Pd5 Pt1 Zn4 [P4/mmm, no. 123]; r2SCAN meta-GGA; nearest neighbours (Pd–Zn): 2.58 Å; nearest neighbours (Pd–Pt): 2.81 Å
Mg1 Ni6 Sn6 [P6/mmm, no. 191]; r2SCAN meta-GGA; states at the Fermi level: 0.50 per eV per atom
U3NbSb5 [P63/mcm]; r2SCAN+rVV10; band centre from the Fermi level (filled shells, Sb 5s): -9.77 eV; electrons per atom (filled shells, Sb 5p): 3.3; band centre from the Fermi level (filled shells, Sb 5p): -3.15 eV
Ba3 Bi2 Ca1 O9 [P-3m1, no. 164]; r2SCAN meta-GGA; bulk over shear modulus: 1.64; longitudinal sound speed: 5.32 km/s; transverse sound speed: 3.08 km/s; mean sound speed: 3.42 km/s; Debye temperature: 406 K; minimum lattice thermal conductivity: 1.0 W/(m K)
Ca1 Cs2 F2 H2 [I4/mmm, no. 139]; r2SCAN meta-GGA; mean Bader charge (Cs): 0.82 e; mean Bader charge (Ca): 1.61 e; mean Bader charge (H): -0.76 e; mean Bader charge (F): -0.86 e
Fe2 Ra1 Se4 [I4/m, no. 87]; HSE06 hybrid DFT; calculated least direct gap: 2.22 eV; calculated band gap with spin-orbit coupling: 1.84 eV
Fr2 Pb1 Tl2 [C2/c, no. 15]; r2SCAN meta-GGA; calculated band gap: 0.0 eV
As2 Sc1 Zr1 [I4₁/amd, no. 141]; r2SCAN meta-GGA; mean interband ε2 from 800 to 2500 nm: 13
Y2CoGeO6 [P21/c]; r2SCAN+U; mean Bader basin volume (Y): 11.9 Å³; mean Bader basin volume (Co): 8.8 Å³; mean Bader basin volume (Ge): 6.0 Å³; mean Bader basin volume (O): 12.0 Å³
Cs2SrP4O12 [I-4]; r2SCAN meta-GGA; electron density of states mass: 0.53 m_e; effective density of conduction states at 300 K: 9.7e+18 per cm³; distance to the next conduction band: 1.59 eV; hole mass: 27 m_e; hole density of states mass: 24 m_e; effective density of valence states at 300 K: 3e+21 per cm³
Ag3 Cl3 F2 [Cm, no. 8]; r2SCAN shifted to the HSE06 gap; calculated onset above band gap: 0.16 eV; onset of direct absorption at 10 per μm: 0.47 eV; direct absorption at 589 nm: 40 per μm; efficiency of an ideal solar cell 0.5 μm thick by direct absorption: 2.8 %
As2 Pd1 U1 [P4/nmm, no. 129]; r2SCAN meta-GGA; plasma frequency: 3.50 eV; rms Fermi velocity: 4.89 ×10⁵ m/s; resistivity times mean free path: 26.6 ×10⁻¹⁶ Ω m²; lowest plasma frequency: 1.00 eV; highest plasma frequency: 4.23 eV; resistivity times mean free path along best axis: 19.1 ×10⁻¹⁶ Ω m²
Al2 Sn1 Te1 [I-42d, no. 122]; r2SCAN+SOC; valence split off energy: 0.57 eV; valence spin splitting: 6 meV; conduction spin splitting: 0.00 meV
As1 Ca1 N1 Ni1 [P4/nmm, no. 129]; r2SCAN meta-GGA; states at the Fermi level per eV per atom of its element (Ca 3d): 0.077; states at the Fermi level per eV per atom of its element (Ni 3d): 0.54; states at the Fermi level per eV per atom of its element (As 4s): 0.028; states at the Fermi level per eV per atom of its element (As 4p): 0.28; states at the Fermi level per eV per atom of its element (N 2p): 0.16
MgZrO3 [Pnma]; r2SCAN meta-GGA; distance to the next valence band: 0.11 eV
GdBiCuO4 [I4mm]; r2SCAN+U+rVV10; energy above hull: 31 meV/atom; density: 8.78 g/cm³; formation energy with spin-orbit coupling: -2.010 eV/atom
In2 Sc1 Zr9 [P4/mmm, no. 123]; r2SCAN meta-GGA; reflectance (450 nm): 53 %; reflectance (550 nm): 56 %; reflectance (633 nm): 61 %; reflectance (650 nm): 61 %
Ag1 F6 Ti1 Tl1 [P3, no. 143]; r2SCAN meta-GGA; electrons per atom (filled shells, Tl 6s): 1.9; band centre from the valence band top (filled shells, Tl 6s): -1.59 eV; electrons per atom (filled shells, Tl 6p): 0.3; band centre from the valence band top (filled shells, Tl 6p): -3.70 eV; electrons per atom (filled shells, Ag 4d): 10; band centre from the valence band top (filled shells, Ag 4d): -0.32 eV
ZrV2Te6 [C2/m]; r2SCAN+rVV10; volume: 28 Å³ per atom
AgGa5S8 [P-42m]; r2SCAN meta-GGA; bulk over shear modulus: 1.92; longitudinal sound speed: 4.41 km/s; transverse sound speed: 2.44 km/s; mean sound speed: 2.72 km/s; Debye temperature: 290 K; minimum lattice thermal conductivity: 0.66 W/(m K)
Pu1 S3 Tl1 Zn1 [Cmcm, no. 63]; r2SCAN+rVV10; electron density of states mass: 4.4 m_e; effective density of conduction states at 300 K: 2.3e+20 per cm³; distance to the next conduction band of its spin: 0.10 eV; distance to the conduction bottom of the other spin: 0.98 eV; hole mass: 1.6 m_e; hole density of states mass: 1.9 m_e
C₂H₆N₄O₄PRb [Fdd2, no. 43]; r2SCAN+rVV10 shifted to the HSE06 gap; refractive index at long wavelengths: 1.62; electronic permittivity: 2.63; refractive index at 589 nm: 1.64; birefringence at long wavelengths: 0.102; birefringence at 589 nm: 0.109; Abbe number: 56
BaNd2Mn2O7 [I4/mmm]; HSE06 hybrid DFT (remark: 4f levels left out); calculated gap of one spin: 4.56 eV
Mo3Mn8Si8 [Pnma]; r2SCAN meta-GGA; states at the Fermi level: 0.36 per eV per atom